HSE06 hybrid DFT run on bixbyite Y2O3, Gd dopant on an Y site, at the 24d position, 6 × O at ⟨d⟩ = 2.28 Å (remark: this charge state isn't settled) finished: shortest Gd–O separation, defect charge +2 = 2.25 Å, gadolinium displacement from the lattice site in the +2 charge state = 0.21 Å, shortest Gd–O separation, defect charge 0 = 2.29 Å, gadolinium displacement from the lattice site in the 0 charge state = 0.01 Å, shortest Gd–O separation, defect charge -1 = 2.28 Å, gadolinium displacement from the lattice site in the -1 charge state = 0.13 Å
HSE06 hybrid DFT run on WO3 (space group P21/c), Gd on W's site (remark: this charge state isn't settled) finished: shortest Gd–O separation, defect charge -1 = 2.14 Å, gadolinium displacement from the lattice site in the -1 charge state = 0.22 Å, shortest Gd–O separation, defect charge -3 = 2.15 Å, gadolinium displacement from the lattice site in the -3 charge state = 0.10 Å